Na3SbF6 (space group R3, No. 146) by DFT (PBEsol) (remark: doubtful) -> directionally averaged hole effective mass (harmonic mean) 5.345 m_e
Fe2SrBaO6 (space group P4/mmm, No. 123), parallel spins by WC -> magnetic moment 0.70 Bohr magnetons per atom
Mo2WTe6 (space group C2/m, No. 12), (001) biaxial strain, ε = -1.2% by r²SCAN+rVV10 -> E(ε) − E(0) 2.098 meV atom⁻¹, mean in-plane stress (negative in compression) -1.119 GPa
As4Se5 (space group P21/m, No. 11) by optPBE-vdW -> mean atomic volume 29.5 Å³ per atom